Relaxed structures from a DFT study of interstitial W at the Frank partial of vacancy type in Si (Fd-3m)

They can include metastable forms and reference structures, such as a clean host or a free molecule. Learned potentials proposed many of the starting structures, and made any amorphous part.

The defect in the dipole's cell (Si616W, charge -1, net moment 1 μB), relaxed in r2SCAN:
617
Lattice="21.269 -20.057 -2.2998 19.0102 20.057 1.6686 0 0 15.3992" pbc="T T T"
Si 34.021 -6.088 -0.568
Si 34.032 -3.699 -0.586
Si 36.254 -2.801 -0.595
Si 31.847 -7.097 -0.531
Si 29.529 -3.469 -0.507
Si 22.999 -11.054 -0.355
Si 29.698 -10.624 -0.437
Si 25.225 -10.2 -0.385
Si 25.252 -7.852 -0.389
Si 20.738 -7.292 -0.353
Si 27.433 -6.896 -0.426
Si 20.742 -4.984 -0.356
Si 27.422 -4.555 -0.41
Si 22.946 -4.208 -0.367
Si 18.622 -1.138 -0.382
Si 18.406 -17.287 -0.306
Si 20.68 -16.534 -0.322
Si 20.711 -14.185 -0.322
Si 22.967 -13.402 -0.346
Si 16.155 -13.315 -0.28
Si 16.187 -10.951 -0.278
Si 18.469 -10.336 -0.316
Si 18.497 -8.016 -0.329
Si 14.016 -6.867 -0.282
Si 14.038 -4.536 -0.323
Si 16.346 -4.165 -0.343
Si 22.849 -1.922 -0.325
Si 24.992 -1.133 -0.269
W 29.385 1.262 -0.338
Si 11.747 -9.686 -0.171
Si 24.785 1.124 -0.2
Si 11.724 -7.304 -0.147
Si 7.341 -6.035 -0.067
Si 7.377 -3.624 -0.029
Si 9.651 -2.881 -0.036
Si 0.545 0.387 0.041
Si 2.796 -0.382 0.06
Si 7.299 0.435 0.143
Si 9.537 -0.352 0.251
Si 30.806 -0.12 1.162
Si 13.19 -1.369 1.272
Si 33.071 -0.532 1.271
Si 39.676 -0.384 1.328
Si 37.426 0.384 1.313
Si 30.466 3.066 1.316
Si 30.724 -6.409 1.424
Si 30.747 -4.009 1.417
Si 32.928 -2.951 1.356
Si 15.47 -1.142 1.424
Si 32.792 3.658 1.385
Si 32.89 6.08 1.436
Si 26.348 -13.275 1.55
Si 26.376 -10.903 1.536
Si 28.562 -9.917 1.499
Si 28.597 -7.537 1.494
Si 24.125 -7.133 1.543
Si 26.335 -3.823 1.531
Si 19.655 -1.917 1.544
Si 15.438 1.122 1.522
Si 21.833 -17.293 1.6
Si 24.093 -16.498 1.587
Si 17.288 -14.129 1.634
Si 24.116 -14.138 1.576
Si 19.568 -13.428 1.607
Si 19.607 -11.086 1.604
Si 21.862 -10.317 1.575
Si 21.896 -7.98 1.568
Si 15.105 -7.74 1.636
Si 17.396 -7.236 1.598
Si 17.425 -4.938 1.581
Si 24.144 -4.795 1.551
Si 19.647 -4.223 1.57
Si 12.962 -3.651 1.6
Si 26.318 -1.482 1.611
Si 21.807 -1.147 1.585
Si 21.733 1.154 1.643
Si 17.547 1.943 1.589
Si 23.945 4.201 1.631
Si 26.241 4.6 1.624
Si 26.243 6.939 1.607
Si 28.512 7.47 1.563
Si 21.771 8.045 1.649
Si 28.491 9.827 1.565
Si 24.062 10.997 1.623
Si 24.077 13.356 1.637
Si 12.825 -10.628 1.732
Si 15.099 -10.084 1.655
Si 23.88 1.926 1.739
Si 17.355 4.22 1.672
Si 12.765 4.403 1.741
Si 19.552 5.004 1.656
Si 19.536 7.311 1.672
Si 14.979 7.79 1.716
Si 15.009 10.149 1.725
Si 21.784 10.364 1.654
Si 17.234 11.035 1.693
Si 17.261 13.387 1.699
Si 19.515 14.185 1.675
Si 19.542 16.535 1.687
Si 21.815 17.293 1.676
Si 10.647 -6.354 1.804
Si 10.656 -3.939 1.847
Si 28.085 0.209 1.762
Si 12.79 6.778 1.76
Si 10.552 10.563 1.782
Si 8.395 -6.961 1.851
Si 3.957 -3.545 1.925
Si 6.23 -2.797 1.914
Si 10.682 3.131 1.94
Si 6.21 3.649 1.947
Si 6.22 6.04 1.921
Si 8.402 7.033 1.887
Si 6.178 -0.387 2.043
Si 3.937 0.404 1.997
Si 3.971 2.795 1.96
Si 10.559 0.668 2.233
Si 29.771 -0.876 3.103
Si 12.607 -0.126 3.139
Si 36.318 -0.406 3.246
Si 34.093 0.388 3.214
Si 31.862 -7.12 3.342
Si 34.031 -6.095 3.299
Si 34.047 -3.707 3.287
Si 29.586 -3.277 3.332
Si 36.267 -2.804 3.262
Si 33.972 2.81 3.287
Si 36.251 3.56 3.284
Si 29.601 4.046 3.347
Si 29.7 -10.628 3.42
Si 27.457 -6.839 3.426
Si 27.487 -4.473 3.44
Si 16.476 -1.902 3.365
Si 14.223 1.575 3.439
Si 29.601 6.448 3.43
Si 31.851 7.042 3.375
Si 18.397 -17.283 3.539
Si 20.674 -16.532 3.526
Si 20.712 -14.182 3.528
Si 22.97 -13.396 3.503
Si 23.006 -11.045 3.496
Si 18.466 -10.341 3.534
Si 25.234 -10.181 3.465
Si 18.494 -8.021 3.52
Si 25.27 -7.825 3.463
Si 20.735 -7.295 3.496
Si 20.739 -4.985 3.492
Si 14.035 -4.543 3.525
Si 16.343 -4.169 3.504
Si 22.942 -4.208 3.477
Si 22.862 -1.919 3.493
Si 18.623 -1.141 3.455
Si 25 -1.114 3.508
Si 18.563 1.158 3.51
Si 27.316 3.694 3.54
Si 25.156 7.793 3.538
Si 25.154 10.138 3.539
Si 27.42 10.721 3.501
Si 16.16 -13.325 3.57
Si 16.183 -10.96 3.572
Si 14.013 -6.875 3.566
Si 24.965 1.15 3.628
Si 20.706 1.933 3.557
Si 13.968 3.856 3.639
Si 20.652 4.24 3.571
Si 16.156 4.809 3.608
Si 22.867 4.965 3.562
Si 16.148 7.135 3.632
Si 22.873 7.266 3.569
Si 18.371 7.991 3.602
Si 18.386 10.324 3.612
Si 20.638 11.101 3.585
Si 20.663 13.44 3.595
Si 16.115 14.126 3.629
Si 22.939 14.151 3.569
Si 16.134 16.491 3.628
Si 18.39 17.295 3.616
Si 11.747 -9.702 3.675
Si 11.721 -7.315 3.701
Si 27.268 1.368 3.671
Si 11.654 7.468 3.699
Si 11.691 9.853 3.702
Si 13.868 10.862 3.659
Si 13.893 13.237 3.657
Si 7.34 -6.032 3.789
Si 7.376 -3.621 3.825
Si 9.65 -2.881 3.814
Si 9.544 6.304 3.811
Si 2.795 -0.381 3.911
Si 0.546 0.387 3.894
Si 7.348 2.868 3.876
Si 9.535 3.877 3.859
Si 7.297 0.436 3.995
Si 9.535 -0.351 4.103
Si 30.758 0.318 4.989
Si 13.194 -1.372 5.12
Si 32.981 -0.454 5.109
Si 30.743 -3.965 5.243
Si 32.905 -2.899 5.197
Si 39.686 -0.383 5.189
Si 37.442 0.388 5.18
Si 30.587 2.906 5.232
Si 32.856 3.644 5.245
Si 28.562 -9.906 5.349
Si 28.601 -7.519 5.342
Si 30.722 -6.38 5.266
Si 15.476 -1.143 5.27
Si 32.895 6.072 5.282
Si 24.088 -16.497 5.438
Si 24.116 -14.135 5.426
Si 26.347 -13.271 5.4
Si 26.378 -10.896 5.386
Si 21.858 -10.322 5.425
Si 21.887 -7.989 5.418
Si 17.391 -7.241 5.446
Si 24.114 -7.144 5.392
Si 17.421 -4.943 5.429
Si 24.122 -4.814 5.399
Si 19.642 -4.227 5.417
Si 26.311 -3.868 5.379
Si 12.962 -3.654 5.448
Si 19.656 -1.92 5.379
Si 21.809 -1.153 5.411
Si 15.435 1.121 5.364
Si 17.542 1.941 5.425
Si 26.253 6.918 5.448
Si 28.538 7.384 5.372
Si 28.504 9.768 5.397
Si 21.824 -17.292 5.452
Si 17.289 -14.131 5.49
Si 19.568 -13.43 5.459
Si 19.603 -11.09 5.454
Si 15.094 -10.094 5.505
Si 15.1 -7.749 5.485
Si 26.112 -1.566 5.495
Si 21.753 1.148 5.469
Si 23.908 1.903 5.529
Si 17.355 4.219 5.518
Si 23.947 4.182 5.48
Si 26.243 4.58 5.459
Si 19.553 5.003 5.5
Si 19.534 7.31 5.519
Si 21.77 8.044 5.496
Si 21.782 10.363 5.502
Si 17.233 11.035 5.544
Si 24.06 10.997 5.468
Si 17.261 13.388 5.549
Si 24.075 13.357 5.485
Si 19.514 14.186 5.526
Si 19.541 16.536 5.538
Si 21.814 17.295 5.526
Si 12.82 -10.644 5.581
Si 12.766 4.402 5.591
Si 12.79 6.778 5.611
Si 14.979 7.79 5.567
Si 15.009 10.149 5.578
Si 10.56 10.547 5.646
Si 8.401 -6.981 5.692
Si 10.648 -6.359 5.65
Si 10.656 -3.942 5.695
Si 27.738 0.14 5.735
Si 8.403 7.03 5.741
Si 3.955 -3.543 5.775
Si 6.227 -2.791 5.764
Si 3.969 2.796 5.813
Si 10.682 3.131 5.79
Si 6.209 3.649 5.799
Si 6.22 6.039 5.773
Si 6.174 -0.383 5.896
Si 3.932 0.405 5.851
Si 10.563 0.668 6.082
Si 29.702 -0.683 6.848
Si 12.613 -0.126 6.987
Si 34.024 -6.071 7.141
Si 34.03 -3.672 7.13
Si 29.581 -3.164 7.127
Si 36.26 -2.799 7.112
Si 36.294 -0.402 7.093
Si 34.059 0.391 7.064
Si 36.261 3.559 7.146
Si 31.857 -7.099 7.184
Si 16.485 -1.902 7.212
Si 33.989 2.81 7.166
Si 29.609 3.969 7.23
Si 31.848 7.022 7.226
Si 23.007 -11.041 7.345
Si 29.7 -10.622 7.267
Si 25.237 -10.172 7.315
Si 25.276 -7.812 7.31
Si 20.725 -7.304 7.346
Si 27.467 -6.813 7.274
Si 20.726 -4.997 7.342
Si 27.501 -4.435 7.283
Si 22.925 -4.221 7.329
Si 18.636 -1.143 7.302
Si 18.558 1.156 7.343
Si 14.23 1.574 7.287
Si 29.604 6.397 7.269
Si 27.43 10.689 7.335
Si 18.387 -17.284 7.405
Si 20.669 -16.532 7.382
Si 20.71 -14.181 7.381
Si 22.969 -13.393 7.354
Si 16.154 -13.329 7.424
Si 16.178 -10.965 7.424
Si 18.46 -10.347 7.384
Si 18.486 -8.027 7.37
Si 14.012 -6.877 7.415
Si 14.035 -4.544 7.374
Si 16.343 -4.169 7.353
Si 22.768 -1.939 7.363
Si 24.876 -1.122 7.406
Si 20.699 1.93 7.376
Si 27.301 3.687 7.385
Si 20.648 4.237 7.416
Si 22.862 4.961 7.403
Si 22.876 7.261 7.41
Si 25.159 7.796 7.37
Si 25.155 10.138 7.379
Si 20.637 11.101 7.433
Si 20.662 13.44 7.445
Si 22.937 14.153 7.417
Si 11.746 -9.707 7.523
Si 11.72 -7.318 7.549
Si 24.841 1.144 7.501
Si 13.97 3.854 7.488
Si 16.158 4.807 7.456
Si 16.148 7.133 7.482
Si 18.371 7.99 7.451
Si 18.386 10.323 7.462
Si 13.872 10.858 7.516
Si 13.9 13.232 7.518
Si 16.12 14.125 7.483
Si 16.138 16.49 7.485
Si 18.393 17.296 7.471
Si 7.34 -6.031 7.624
Si 27.12 1.383 7.601
Si 11.658 7.461 7.555
Si 11.697 9.844 7.562
Si 7.377 -3.62 7.667
Si 9.652 -2.881 7.661
Si 7.35 2.868 7.726
Si 9.537 3.875 7.71
Si 9.546 6.301 7.663
Si 2.793 -0.381 7.769
Si 0.541 0.388 7.757
Si 7.301 0.436 7.844
Si 9.539 -0.352 7.95
Si 30.68 0.337 8.875
Si 13.202 -1.37 8.968
Si 32.923 -0.439 8.961
Si 39.66 -0.382 9.044
Si 37.401 0.386 9.042
Si 30.709 -6.347 9.096
Si 30.713 -3.913 9.065
Si 32.887 -2.883 9.051
Si 15.484 -1.143 9.119
Si 32.843 3.642 9.115
Si 32.889 6.067 9.14
Si 26.348 -13.268 9.248
Si 26.378 -10.893 9.234
Si 28.562 -9.901 9.194
Si 28.601 -7.512 9.188
Si 24.111 -7.145 9.24
Si 24.117 -4.815 9.246
Si 26.304 -3.866 9.223
Si 19.635 -1.923 9.249
Si 15.445 1.122 9.213
Si 30.572 2.897 9.157
Si 28.542 7.356 9.221
Si 28.508 9.75 9.24
Si 21.83 -17.292 9.3
Si 24.092 -16.496 9.286
Si 17.28 -14.133 9.346
Si 24.117 -14.134 9.275
Si 19.562 -13.432 9.31
Si 19.601 -11.092 9.304
Si 21.857 -10.324 9.274
Si 21.885 -7.99 9.267
Si 15.098 -7.748 9.336
Si 17.389 -7.242 9.297
Si 17.417 -4.944 9.28
Si 19.637 -4.229 9.27
Si 12.965 -3.651 9.297
Si 26.064 -1.571 9.344
Si 21.781 -1.152 9.298
Si 21.673 1.148 9.319
Si 17.555 1.939 9.273
Si 23.934 4.192 9.329
Si 26.229 4.614 9.288
Si 19.552 5.001 9.348
Si 26.243 6.94 9.286
Si 21.77 8.041 9.339
Si 21.783 10.361 9.348
Si 24.059 11 9.309
Si 24.076 13.359 9.33
Si 12.817 -10.64 9.433
Si 15.092 -10.093 9.356
Si 23.802 1.92 9.384
Si 17.356 4.216 9.367
Si 12.769 4.397 9.442
Si 19.535 7.308 9.366
Si 14.982 7.786 9.42
Si 15.013 10.145 9.431
Si 17.236 11.034 9.396
Si 17.263 13.387 9.404
Si 19.516 14.186 9.378
Si 19.541 16.536 9.393
Si 21.814 17.294 9.379
Si 8.398 -6.964 9.529
Si 10.649 -6.354 9.498
Si 10.658 -3.939 9.544
Si 12.795 6.77 9.463
Si 10.557 10.56 9.492
Si 3.959 -3.547 9.625
Si 6.231 -2.796 9.612
Si 27.672 0.14 9.577
Si 10.685 3.128 9.64
Si 6.21 3.651 9.647
Si 6.221 6.042 9.622
Si 8.403 7.034 9.589
Si 6.18 -0.387 9.744
Si 3.941 0.405 9.699
Si 3.97 2.796 9.66
Si 10.566 0.666 9.932
Si 29.605 -0.72 10.726
Si 12.618 -0.126 10.836
Si 31.848 -7.095 11.012
Si 34.015 -6.068 10.988
Si 34.01 -3.67 10.986
Si 29.55 -3.182 10.979
Si 36.241 -2.797 10.965
Si 36.232 -0.399 10.956
Si 33.966 0.387 10.951
Si 33.946 2.81 11.049
Si 36.234 3.556 11.009
Si 29.699 -10.625 11.11
Si 27.46 -6.824 11.122
Si 27.489 -4.453 11.126
Si 16.478 -1.899 11.07
Si 14.239 1.572 11.138
Si 29.602 6.392 11.138
Si 31.842 7.026 11.082
Si 18.397 -17.285 11.247
Si 20.675 -16.532 11.227
Si 20.712 -14.181 11.229
Si 22.97 -13.394 11.203
Si 23.006 -11.042 11.194
Si 18.465 -10.339 11.234
Si 25.235 -10.175 11.164
Si 18.491 -8.021 11.22
Si 25.272 -7.817 11.158
Si 20.73 -7.299 11.196
Si 20.73 -4.992 11.193
Si 14.037 -4.538 11.224
Si 16.345 -4.166 11.205
Si 22.93 -4.217 11.182
Si 22.792 -1.934 11.234
Si 18.625 -1.139 11.169
Si 18.546 1.159 11.209
Si 27.281 3.757 11.21
Si 29.602 3.955 11.178
Si 25.148 7.815 11.211
Si 25.151 10.153 11.223
Si 27.423 10.716 11.16
Si 16.154 -13.315 11.279
Si 16.184 -10.953 11.275
Si 14.016 -6.869 11.265
Si 24.906 -1.116 11.296
Si 24.762 1.15 11.322
Si 27.003 1.483 11.336
Si 20.683 1.936 11.25
Si 13.973 3.851 11.34
Si 20.644 4.242 11.269
Si 16.161 4.803 11.307
Si 22.857 4.968 11.256
Si 16.153 7.129 11.332
Si 22.87 7.269 11.261
Si 18.375 7.987 11.301
Si 18.39 10.32 11.312
Si 20.64 11.098 11.282
Si 20.665 13.438 11.294
Si 16.115 14.129 11.333
Si 22.941 14.148 11.267
Si 16.128 16.495 11.339
Si 18.385 17.297 11.322
Si 11.748 -9.689 11.371
Si 11.724 -7.306 11.399
Si 11.658 7.462 11.4
Si 11.696 9.846 11.403
Si 13.869 10.866 11.36
Si 13.893 13.244 11.362
Si 7.342 -6.036 11.477
Si 7.378 -3.624 11.519
Si 9.652 -2.882 11.512
Si 9.547 6.301 11.51
Si 2.798 -0.382 11.611
Si 0.548 0.388 11.595
Si 7.35 2.867 11.574
Si 9.537 3.874 11.558
Si 7.302 0.435 11.693
Si 9.54 -0.352 11.8
Si 13.194 -1.368 12.821
Si 30.708 -6.376 12.937
Si 30.705 -3.957 12.908
Si 32.866 -2.891 12.915
Si 32.797 -0.447 12.855
Si 39.673 -0.385 12.877
Si 30.42 0.097 12.875
Si 37.421 0.385 12.865
Si 28.561 -9.913 13.04
Si 28.595 -7.531 13.033
Si 15.474 -1.143 12.974
Si 32.817 3.669 13.009
Si 32.89 6.087 12.999
Si 28.514 7.456 13.028
Si 21.831 -17.294 13.147
Si 24.093 -16.498 13.134
Si 24.116 -14.137 13.124
Si 26.348 -13.274 13.097
Si 26.376 -10.901 13.082
Si 21.861 -10.318 13.124
Si 21.894 -7.981 13.116
Si 17.399 -7.23 13.148
Si 24.122 -7.132 13.09
Si 17.426 -4.934 13.131
Si 24.138 -4.794 13.097
Si 19.646 -4.221 13.122
Si 26.332 -3.828 13.07
Si 12.964 -3.651 13.148
Si 19.647 -1.916 13.106
Si 15.442 1.121 13.072
Si 17.55 1.941 13.139
Si 26.215 4.664 13.118
Si 26.231 6.984 13.132
Si 28.495 9.817 13.067
Si 17.288 -14.129 13.191
Si 19.567 -13.428 13.158
Si 19.606 -11.086 13.153
Si 15.107 -10.068 13.206
Si 15.109 -7.728 13.186
Si 26.211 -1.499 13.195
Si 21.795 -1.144 13.158
Si 27.77 0.32 13.188
Si 21.69 1.158 13.187
Si 30.516 3.053 13.235
Si 17.356 4.218 13.222
Si 23.932 4.205 13.185
Si 19.552 5.002 13.203
Si 19.537 7.309 13.22
Si 21.772 8.044 13.194
Si 21.784 10.363 13.201
Si 17.236 11.033 13.243
Si 24.063 10.996 13.167
Si 17.263 13.386 13.25
Si 24.078 13.355 13.183
Si 19.517 14.184 13.225
Si 19.542 16.534 13.238
Si 21.816 17.292 13.226
Si 12.834 -10.604 13.284
Si 23.825 1.93 13.254
Si 12.768 4.399 13.29
Si 12.793 6.773 13.31
Si 14.982 7.787 13.265
Si 15.012 10.146 13.275
Si 10.553 10.563 13.328
Si 8.398 -6.968 13.388
Si 10.649 -6.354 13.35
Si 10.657 -3.939 13.395
Si 8.403 7.032 13.435
Si 3.958 -3.547 13.474
Si 6.231 -2.797 13.462
Si 3.939 0.404 13.546
Si 3.972 2.795 13.509
Si 10.683 3.129 13.489
Si 6.211 3.649 13.496
Si 6.221 6.04 13.469
Si 6.179 -0.388 13.592
Si 10.562 0.668 13.782
Si 29.697 -1.161 14.675
Si 12.61 -0.125 14.688
Si 34.037 0.385 14.737
Si 36.28 -0.403 14.773
Si 16.475 -1.899 14.921
Si 33.987 2.809 14.882
Si 36.258 3.559 14.851
Si 31.852 7.075 14.933
Si 14.23 1.574 14.992
Si 26.979 1.57 15
Si 27.301 3.855 15.036
Si 29.587 4.348 14.972
Si 29.556 6.67 14.986
Si 27.424 10.71 15.029
Si 18.558 1.161 15.068
Si 20.699 1.938 15.118
Si 20.646 4.243 15.124
Si 22.858 4.973 15.113
Si 22.872 7.272 15.117
Si 25.154 7.804 15.085
Si 25.153 10.145 15.087
Si 20.64 11.1 15.134
Si 20.665 13.438 15.144
Si 22.941 14.148 15.118
Si 13.97 3.854 15.19
Si 16.158 4.808 15.158
Si 16.15 7.134 15.182
Si 11.655 7.468 15.247
Si 18.373 7.99 15.152
Si 11.69 9.854 15.248
Si 18.388 10.322 15.162
Si 13.868 10.862 15.204
Si 13.893 13.236 15.202
Si 16.115 14.126 15.178
Si 16.131 16.492 15.179
Si 18.389 17.295 15.166
Si 7.349 2.868 15.424
Si 9.536 3.876 15.408
Si 9.545 6.303 15.359
